{"formula": "BaAu5 intermetallic", "sg": "P6/mmm", "case": "(10-10) surface plane, 4.0 Å thick film", "xc": "r2SCAN", "surface energy [J m⁻²]": 1.0}
{"formula": "Ta2MoCo intermetallic", "sg": "P4/mmm", "case": "(110) surface plane, 8.9 Å thick film", "xc": "SG4", "remark": "doubtful: it includes the strain energy of another functional's geometry", "surface energy [J m⁻²]": 2.8}
{"formula": "BaLaAgS3", "sg": "P21/m", "case": "(010) surface, 4.2 Å film", "xc": "vdW-DF2", "remark": "doubtful: it includes the strain energy of another functional's geometry", "surface energy [J m⁻²]": 0.5}
{"formula": "Cs2SnBrI3", "sg": "Immm", "case": "(100) surface, 11.5 Å film", "xc": "PET-OMat-S (machine-learned potential)", "surface energy [J m⁻²]": 0.1}
{"formula": "CaAu2Al intermetallic", "sg": "R-3m", "case": "(11-20) surface plane, 8.9 Å thick film", "xc": "PBEsol+D3(BJ)", "remark": "doubtful: it includes the strain energy of another functional's geometry", "surface energy [J m⁻²]": 1.5}
{"formula": "NiAg8", "sg": "I4/mmm", "case": "(110) surface, 12.0 Å film", "xc": "PET-OMat-S (machine-learned potential)", "surface energy [J m⁻²]": 0.8}
{"formula": "vanadium phosphide VP4", "sg": "C2/m", "case": "(001) surface plane, 14.6 Å thick film", "xc": "r2SCAN+rVV10", "remark": "doubtful: it includes the strain energy of another functional's geometry", "surface energy [J m⁻²]": 1.7}
{"formula": "VCr7", "sg": "I4/mmm", "case": "(100) surface, 10.0 Å film", "xc": "r2SCAN", "surface energy [J m⁻²]": 3.5}
{"formula": "Mg2PtAl intermetallic", "sg": "P63/mmc", "case": "(0001) surface plane, 12.9 Å thick film", "xc": "HSE12", "remark": "doubtful: it includes the strain energy of another functional's geometry", "surface energy [J m⁻²]": 0.9}
{"formula": "CrPd3Cu3", "sg": "P63/m", "case": "(0001) surface, 6.6 Å film", "xc": "PET-OMat-S (machine-learned potential)", "remark": "not the ground state", "surface energy [J m⁻²]": 1.3}
{"formula": "iron cobalt germanide Fe3Co4Ge2", "sg": "P-3m1", "case": "(0001) surface plane, 22.1 Å thick film", "xc": "PET-OMat-S (machine-learned potential)", "surface energy [J m⁻²]": 2.2}
{"formula": "sodium magnesium antimonide NaMgSb", "sg": "P4/nmm", "case": "(001) surface plane, 7.6 Å thick film", "xc": "SevenNet-l3i5 (machine-learned potential)", "surface energy [J m⁻²]": 0.2}
{"formula": "molybdenum gallium carbide Mo2GaC", "sg": "R3m", "case": "(11-20) surface plane, 7.5 Å thick film", "xc": "SevenNet-l3i5 (machine-learned potential)", "surface energy [J m⁻²]": 2.2}
{"formula": "Ti2TaBi intermetallic", "sg": "P4/mmm", "case": "(110) surface plane, 4.9 Å thick film", "xc": "PET-OMAD-S (machine-learned potential)", "surface energy [J m⁻²]": 1.2}
{"formula": "Y5SiSe4", "sg": "I4/m", "case": "(100) surface plane, 13.6 Å thick film", "xc": "r2SCAN", "surface energy [J m⁻²]": 1.0}
{"formula": "Cs2Sb2Al2O7", "sg": "P-3m1", "case": "(10-11) surface plane, 8.7 Å thick film", "xc": "HSE06", "surface energy [J m⁻²]": 0.7}